Calculated properties

Within ωB97M-V/SMD//B3LYP-D4, SiF2(OH)(CH3) + H3PO4 → CH4 + SiF2(OH)(OP(O)(OH)2) in aqueous solution (1 M in pure H2O, no dissociation, no explicit solvent waters) (remark: checked against only a few measurements) is found to have a Gibbs energy of reaction at 25 °C of -66.2 kJ/mol and an electronic energy of reaction of -74.1 kJ/mol.

the Ruddlesden-Popper phase Ba5Ti4O13 (stress-free, space group Fmm2, the ideal Ruddlesden-Popper cell's axes a ≤ b) was studied in r²SCAN+rVV10 (remark: this method missed its lab check; the cell is polar, so this may be a frozen ferroelectric's response), where its soft-mode frequency along a equals 171 cm-1, its soft-mode frequency along b equals 171 cm-1, its soft-mode frequency along c equals 103 cm-1, its soft-mode share of the ionic permittivity along a equals 0.22, its soft-mode share of the ionic permittivity along b equals 0.22 and its soft-mode share of the ionic permittivity along c equals 0.15.

Within r²SCAN, Co on Ga's site in alpha-Ga2O3 (R-3c) is found to have a distance from the Co atom to its nearest neighbour, O (charge -1) of 1.99 Å and a displacement of the Co atom from the lattice site (charge -1) of 0.05 Å.

Within r²SCAN, Ni-site Ag (Ag_Ni) in Al3Ni2 (P-3m1) is found to have a Bader charge of Ag of -2.23 e, a magnetic moment of Ag of 0 μB, a relaxation volume of 9.3 Å³, a shortest Ag-Al distance of 2.49 Å and a shortest Ag-Ni distance of 2.76 Å.

The complex formed by Al-site Hf and a N-site vacancy (Hf_Al–V_N) in wurtzite aluminium nitride (lowest-energy structure taken separately for each charge) was studied in HSE (remark: not checked against measurements), where its lowest principal value of the elastic dipole (positive if it expands the crystal) (charge 0) equals 4.2 eV, its middle principal value of the elastic dipole (positive if it expands the crystal) (charge 0) equals 7.5 eV and its highest principal value of the elastic dipole (positive if it expands the crystal) (charge 0) equals 11.9 eV.

Within ωB97M-V/SMD//B3LYP-D4 with 12 explicit outer waters, [Mn(C2H5O7P2)(OH)(H2O)3]− in water (octahedral, quintet, ligand bound by 2 phosphoryl O, protonated at alcohol O and phosphoryl O; ligand, in any protonation state: 1-hydroxyethane-1,1-diphosphonate) is found to have a total intrinsic atomic orbital charge on the outer waters of -0.16 e.

Randomly distributed substitutional Pt on Ru sites in elemental ruthenium (Ru) (P63/mmc) (3.1 defects per 100 lattice sites) was studied in LDA on PBEsol geometries, where its density of states at the Fermi level equals 0.90 states/(eV atom).

Within HSE, Al-site Cr (Cr_Al) in alpha-aluminum(III) oxide (charge +1, spin 1, about C1 symmetry, nucleus: Al with 6 O at 1.83 to 2.02 Å, 2.83 Å from the atom with the most spin) (remark: the sign means little, as η is near 1) is found to have a quadrupole coupling eQVzz/h of ²⁷Al of -2.31 MHz and a field-gradient asymmetry η of 0.95.

One impact of a neutral 25 eV Ar atom on bare MgO(100) slab (incident along the normal, on a line that passes 1.09 Å from O at the top and 1.11 Å from Mg at the top, slab at 0 K) was studied in r²SCAN molecular dynamics (remark: one trajectory, not a mean), where its greatest depth of the Ar (below the host's highest atom, negative above it) equals -0.25 Å, its closest approach of the projectile to any Mg atom equals 1.67 Å and its closest approach of the projectile to any O atom equals 1.79 Å.

diffusion of subsurface O toward the Sc-terminated ScSi(010) surface (lattice axes ordered c < a < b, 1.7 O/nm², outward from the preferred site in the top 2.15 Å to the preferred surface site) was studied in rev-vdW-DF2 (remark: not checked against measurements; run without spin, though it may be magnetic), where its overall barrier (without zero-point energy) equals 1.34 eV, its zero-point correction to the barrier equals -0.02 eV and its rate prefactor (300 °C) equals 6.5e+12 s⁻¹.

Zr-site Pd (Pd_Zr) in monoclinic zirconium(IV) oxide (overall spin moment 1 μB when the defect charge is -1, 0 μB when it is -2, metastable arrangement when it is -1) was studied in r²SCAN (remark: such values missed their lab check), where its relaxation energy (charge -1, from the geometry of charge -2) equals 0.83 eV, its Huang Rhys factor (charge -1, from the geometry of charge -2) equals 39, its effective phonon energy (charge -1, along the -1/-2 configuration coordinate) equals 16 meV, its relaxation energy (charge -2, from the geometry of charge -1) equals 1.47 eV, its Huang Rhys factor (charge -2, from the geometry of charge -1) equals 58 and its effective phonon energy (charge -2, along the -1/-2 configuration coordinate) equals 22 meV.

Within harmonic transition-state theory on optB88-vdW//rev-vdW-DF2, the reaction Ni(Me-amd)2* → Ni(CH3NC(CH3)NCH2)(Me-amd)* + H* on Al/Ni-terminated NiAl(110) precovered with 21.9 Ni per nm² (1.64 nm² cell, Me-amd: N,N'-dimethylacetamidinate) (remark: the same calculation in rev-vdW-DF2 missed its lab check on clean surfaces' barriers; the surface itself rearranges; the program warned about an electronic state; may be too fast, as any rise to the separated fragments isn't counted) is found to have a log10 of the forward rate constant in s⁻¹ (200 °C) of 7.6, a log10 of the forward rate constant in s⁻¹ (300 °C) of 8.7 and a log10 of the forward rate constant in s⁻¹ (400 °C) of 9.4.

Within transition-state theory with Eckart tunneling on PBE0-D3(BJ)//ωB97X-D3(BJ), the gas-phase insertion Ru(CH3)Cp(CO)2 + SiF2 → Ru(SiF2CH3)Cp(CO)2 (remark: the same calculation in ωB97M-V missed its lab check on rates; one step's saddle wasn't found in DFT; may be far slower at low pressure) is found to have a log10 of the rate constant in cm³ molecule⁻¹ s⁻¹ (100 °C, high-pressure limit) of -23.8, a log10 of the rate constant in cm³ molecule⁻¹ s⁻¹ (200 °C, high-pressure limit) of -21.9, a log10 of the rate constant in cm³ molecule⁻¹ s⁻¹ (300 °C, high-pressure limit) of -20.6 and a log10 of the rate constant in cm³ molecule⁻¹ s⁻¹ (400 °C, high-pressure limit) of -19.7.

Within r²SCAN+rVV10, Pt(MeCp)Me3 adsorbed on GaN(0001), with NH2 on three in four of the top Ga atoms and NH3 on the rest (adsorbed as the whole molecule, 0.95 per square nanometre) (remark: not checked against measurements; the slab has an unscreened polarization field) is found to have an adsorption energy (negative if bound) of -0.63 eV.

Within GGA-PBEsol, K-doped monoclinic HfO2 (P21/c) with K on 6.25% of cation sites and charge-compensating vacancies on 4.69% of O sites (cell and ions relaxed to zero stress, single Hf30K2O61 SQS cell) (remark: not checked against measurements) is found to have a mean optical permittivity of 4.78.

The reaction Ga(C2H5)3(g) + H* → Ga(C2H5)2* + C2H6(g) (exchange with a surface group; the molecule's C atom bonds to the surface group's H atom, and the rest of the molecule stays on the surface) at a surface P atom on H-covered GaP(001)-2×2 (one hydrogen atom per dimer, 1.18 nm² surface cell) was studied in ωB97M-V//r²SCAN+rVV10 (remark: not checked against measurements), where its activation barrier (from the adsorbed state) equals 1.15 eV, its transition-state energy (relative to the separated reactants) equals -0.13 eV and its reverse barrier (from the adsorbed products) equals 1.37 eV.

Within r²SCAN, ordered Sc-for-Ti substitution (1 per 8 Ti sites) in titanium(III) nitride (TiN) (Fm-3m) (neutral Ti7ScN8 cell of symmetry Fm-3m, in tension along [100], other stresses relaxed) is found to have a volume change (at 1% tensile strain) of 0.7 %, a volume change (at 2.5% tensile strain) of 1.6 %, a volume change (at 5% tensile strain) of 3.3 %, a volume change (at 7.5% tensile strain) of 5.0 %, a volume change (at 10% tensile strain) of 6.8 % and a volume change (at 12.5% tensile strain) of 8.5 %.

Within LAK on r²SCAN geometries, the nearest metal to an H on metal at interstitial H (charge -1) in amorphous multicomponent oxide with In, Ga and Zn cations in a mole ratio of 2:1:1 (remark: such values missed their lab check; a learned potential made the glass; some sites include a lasting rearrangement of the glass; most sites probably have a lower form) is found to have a size of the quadrupole coupling C_Q of ⁷¹Ga (mean over 8 sites where that is Ga) of 17.4 MHz and a size of the quadrupole coupling C_Q of ⁷¹Ga (lowest of 8 sites where that is Ga) of 2.8 MHz.

diffusion of the pair of substitutional Cl and a vacancy on Ru sites along the Σ9 (221)[1-10] symmetric tilt grain boundary in CsCl-type RuAl was studied in r²SCAN (remark: not checked against measurements), where its migration barrier (along [1-10]) equals 2.75 eV, its migration barrier (along [11-4]) equals 4.26 eV, its migration barrier in the easiest direction minus the bulk's equals 0.46 eV and its migration barrier in the easiest direction minus the bulk's, plus the segregation energy equals -2.51 eV.

Within HSE06 on r²SCAN geometries, a Ga atom (bonded to 5 O; 2.55 Å from the defect) at interstitial H (charge -1; as H on metal; nearest metals Ga at 1.5 Å, Ga at 2.5 Å, Ga at 3.0 Å, Ga at 3.1 Å and Ga at 3.3 Å) in amorphous In-Ga oxide (In:Ga = 1:2) (remark: such values missed their lab check; a learned potential made the glass; usually not the lowest form at this charge) is found to have a quadrupole coupling C_Q of ⁷¹Ga of 20.8 MHz.

N-substituted InSb (F-43m, 1.56% N occupancy on the Sb site, 2.3×10²⁰ cm⁻³) (neutral dopants in a periodic supercell, lattice constants fixed at the undoped r2SCAN+rVV10 values, without SOC) was studied in LAK on r²SCAN geometries (remark: the same calculation in HSE06 missed its lab check; the doped cell's gap is inverted; the doped cell is a semimetal), where its calculated change in the band gap on doping (between the host-like band edges) equals -0.420 eV.

The ligand transfer F* + SiCl3(CH3) → Cl* + SiFCl2(CH3), which hands Cl to a top Si atom (originally bonded to 3 O and 1 F) on amorphous SiO2 with 4.1 F/nm² (1.45 nm² surface cell) was studied in rev-vdW-DF2//r²SCAN+rVV10 (remark: not checked against measurements; one patch of a glass that a learned potential made; the surface is metastable, as it has a lower form), where its adsorption energy before reaction (negative if bound) equals -0.42 eV, its reaction energy (from the separated reactants to the separated products) equals 0.06 eV, its reaction energy (from the separated reactants to the adsorbed products, before desorption) equals 0.01 eV and its desorption energy of the gaseous product equals 0.05 eV.

The complex formed by Hf-site Al and an O-site vacancy (Al_Hf–V_O) in ferroelectric orthorhombic hafnium(IV) oxide (charge +2, spin 1/2, on the O site with 4 Hf at a mean 2.18 Å, about C1 symmetry, nucleus: O with 1 Al at 1.96 Å and 2 Hf at 2.05 to 2.17 Å, 2.38 Å from the atom with the most spin) was studied in PBEsol on HSE06 geometries (remark: the electron may be partly the host's own), where its isotropic ¹⁷O hyperfine coupling a equals -27.1 MHz, its axial ¹⁷O hyperfine coupling b (A∥ = a + 2b) equals -37.7 MHz, its quadrupole coupling eQVzz/h of ¹⁷O equals -3.00 MHz and its net spin on the atom (in its Voronoi cell) equals 0.241 electrons.

Se-doped wurtzite ZnO (4.17% anion substitution) (unstressed, Zn48O46Se2 simulation cell, collective (uniform) polarization switching through a layered hexagonal intermediate structure) was studied in GGA-PBEsol (remark: the same calculation in r2SCAN+rVV10 missed its lab check; real films switch at far lower fields), where its intrinsic coercive field from the path's steepest slope (forward) equals 22.6 MV/cm and its intrinsic coercive field from the path's steepest slope (backward) equals 22.6 MV/cm.